According to rev-vdW-DF2//r²SCAN+rVV10, the etch step Cl2(g) → Cl (held as an anion, near the surface but with no covalent bond to it) + Cl (on 1 Se) (Cl2 breaking its Cl-Cl bond) on monolayer MoSe2 (1.51 nm² cell) (remark: not checked against measurements) has a ΔE‡ relative to the adsorbed state of 0.94 eV, an energy of the transition state relative to the isolated reactants of 0.63 eV and a reverse activation energy of 0.23 eV.
At the harmonic transition-state theory on optB88-vdW//rev-vdW-DF2 level, Cp(ads) → cyclo[CCHCHCHCH](ads) + H(ads) on TiN(100) (N/Ti termination) (remark: the same calculation in rev-vdW-DF2 missed its lab check on barriers) shows a base-10 logarithm of the forward reaction rate constant in s⁻¹ at 200 °C of -9.9, a base-10 logarithm of the forward reaction rate constant in s⁻¹ at 300 °C of -6.1, a base-10 logarithm of the forward reaction rate constant in s⁻¹ at 400 °C of -3.4 and a log10(k$_{rev}$/s⁻¹) at 300 °C, per site at unit coverages of 6.8.